MnRuRhGa (space group F-43m) by r2SCAN => dNN(Mn–Rh) 2.60 angstrom, dNN(Ru–Ga) 2.60 angstrom